Simulation summary

ordered PtGe0.5Si0.5 [Pmma, no. 51]
functional: SevenNet-l3i5 (machine-learned potential)
atomic volume: 15.5 Å³/atom

ordered BiBr0.5I2.5 [Cm, no. 8], sheet, layer count 4
functional: r²SCAN+rVV10
remark: doubtful
IP: 6.78 eV

Fe (iron) [Fm-3m, no. 225], (110) facet, 6.0 Å thick film
functional: PW91
remark: doubtful
mean density of states in a window of roughly ±0.2 eV centred on EF: 2.059 states/eV per atom

P (phosphorus), Sb at a substitutional site in a sheet, 3.12% Sb doping
functional: DFT-LDA
computed widest DOS gap near the Fermi level EF: 1.583 eV
computed energy gap between occupied and unoccupied states: 1.583 eV

YLuO3(11-20) surface [P-3m1, no. 164], 3.6 Å thick film
functional: DFT (PBE)
surface energy per unit area: 1.19 J m⁻²

YInSi2O7 [C2, no. 5]
functional: DFT-LDA
enthalpy of formation: -3.10 eV per atom

TiV4Si3 [I4/mcm, no. 140]
functional: DFT (PBE)
lattice parameter along the a axis: 9.540 angstrom
c: 4.719 angstrom
density: 5.195 g cm⁻³
mean NN distance: 2.467 angstrom
separation of the closest pair of atoms: 2.360 angstrom

AuCuAl4(100) surface [I422, no. 97], 6.1 Å thick film
functional: DFT (PBEsol)
mean NN distance: 2.501 angstrom
slab thickness between the outermost nuclei: 4.543 angstrom
separation of the closest pair of atoms: 2.482 angstrom